Calculations on the reaction Al(C2H5)2F* → Al(C2H5)2* + F* on Al-terminated NiAl(100) with rev-vdW-DF2 yield a transition-state Al–F bond length for the bond being broken of 2.90 Å, a TS imaginary mode frequency with a frozen slab (absolute value) of 78 cm^-1, a q_Bader(ads) at the TS of -1.50 e and a change in forward activation energy on including zero-point energy of -0.03 eV.